DFT results

Crystal  System  Method  E[S = 1] − E[S = 0] [kJ mol⁻¹]
gaseous Os(tmeda)(acac)2  from the crystal with space group P-1, 2 formula units per primitive cell, hypothetical packing copied from the Ru analogue  r2SCAN on an unrelaxed geometry taken from a crystal  146
gaseous Ir(thd)3  from the crystal with space group C2/c, 4 formula units per primitive cell, hypothetical packing copied from the Sc analogue, an ordered model of a disordered crystal  r2SCAN on an unrelaxed geometry taken from a crystal  174